Computed values

Hg₂Zn₅S₅Se₂ (R3m) was studied in HSE06, where its unit-cell parameter a equals 3.983 angstrom, its lattice parameter c equals 68.76 angstrom, its ρ_calc equals 5.517 g cm⁻³, its mean nearest-neighbour distance equals 2.392 angstrom, its shortest bond length from S to its first coordination sphere equals 2.337 angstrom and its maximum first-shell bond length around sulfur equals 2.535 angstrom.